Computed values

Q: What does RPA@r2SCAN give for VCr (space group Imma)?
A: The enthalpy of formation is -0.1 eV/atom.